Computed values

With HSE06, we obtain for a Zr atom (bonded to 6 O at 2.01 to 2.15 Å; 2.2 Å from the defect's centre; 4.7 Å into the amorphous ZrO2 from the other interface) at an O vacancy (charge +2; 5.5 Å into the amorphous ZrO2 from the interface) in a stack of amorphous ZrO2 on amorphous Al2O3 (remark: one small model of the interface; includes a wider rearrangement of the stack) a q_Zr (IAO, ground state) of 1.55 e.